DFT results

## As<sub>2</sub>Cs<sub>4</sub>MnS<sub>8</sub>(010) surface [P-1], Cs-terminated, with S beneath
r²SCAN+rVV10 results
specific surface energy: 0.39 J/m^2

## H<sub>5</sub>MnRb<sub>3</sub>(100) surface [I4/mcm], Rb-terminated, with 2 H beneath
DFT-r2SCAN results
specific surface energy: 0.22 J/m^2

## Cs2WO4 [Pnma], (100) surface, ending in Cs over 3 O, W and CsO
DFT-r2SCAN results
specific surface energy: 0.24 J/m^2

## CaBi2 [Cmcm], (110) surface, ending in Ca over Bi
r²SCAN+rVV10 results
specific surface energy: 0.67 J/m^2